compound; space group; case; functional; remark; result
alpha-Al₂O₃; -; substitutional Cl impurity at the O site paired with a substitutional Ge impurity at the Al site (ClO–GeAl), charge +1, spin 1/2, about C1 symmetry, nucleus: O with 3 Al at 1.86 to 1.98 Å and 1 Ge at 1.95 Å, 1.95 Å from the atom with the most spin; HSE; this charge is never the stable one; "isotropic ¹⁷O hyperfine coupling a -113 MHz; axial ¹⁷O hyperfine coupling b (A∥ = a + 2b) -19.8 MHz; net spin on the atom (in its Voronoi cell) 0.116 electrons; net s spin on the atom (in its PAW sphere) 0.013 electrons; net p spin on the atom (in its PAW sphere) 0.094 electrons"
polar orthorhombic HfO₂; Pca2₁, No. 29; substitutional La impurity at the Hf site paired with a H interstitial (La(Hf)–Hᵢ), charge -1, spin 1/2, about C1 symmetry, nucleus: O with 2 Hf at 2.00 to 2.03 Å and 1 La at 2.40 Å, 2.47 Å from the atom with the most spin; DD-PBE0 on HSE06 geometries; "this charge is never the stable one; the electron may be partly the host's own"; "isotropic ¹⁷O hyperfine coupling a -8.55 MHz; axial ¹⁷O hyperfine coupling b (A∥ = a + 2b) -5.98 MHz; quadrupole coupling eQVzz/h of ¹⁷O 0.97 MHz; net spin on the atom (in its Voronoi cell) 0.036 electrons"
baddeleyite (ZrO₂); -; substitutional Ga impurity at the Zr site paired with a substitutional Ga impurity at the Zr site (GaZr–GaZr), charge -1, spin 1/2, about C1 symmetry, nucleus: O with 1 Ga at 1.98 Å and 1 Zr at 2.20 Å, with the most spin; PBEsol on HSE06 geometries; this charge is never the stable one; "isotropic ¹⁷O hyperfine coupling a -28.7 MHz; axial ¹⁷O hyperfine coupling b (A∥ = a + 2b) -93.5 MHz; quadrupole coupling eQVzz/h of ¹⁷O -9.70 MHz; net spin on the atom (in its Voronoi cell) 0.631 electrons"